Calculated properties

DFT (LDA) gives ZnMg₆Si (space group Pm3̄, No. 200) a volume of 18.7 Å³/atom. DFT-HSE06 gives Ruddlesden-Popper Ba2ZrO4 (space group I4/mmm) (+4.5% shear strain between [110] and [001]) (remark: doubtful: two programs disagree under PBEsol) a shortest distance from Ba to its first shell of neighbours of 2.625 Å. r²SCAN+rVV10 gives Ir₈MoCr (space group P4/m, No. 83) a density of states within about 0.2 eV of the Fermi level of 0.771 states/eV per atom, a spin polarisation near the Fermi level of 10.16 % and a largest spin moment on one atom of 2.504 μB. DFT-r2SCAN gives Y3TiO (space group Pm-3m) a density of states within about 0.2 eV of the Fermi level of 0.844 states/eV per atom, a spin polarisation near the Fermi level of -18.91 % and a largest spin moment on one atom of 1.890 μB.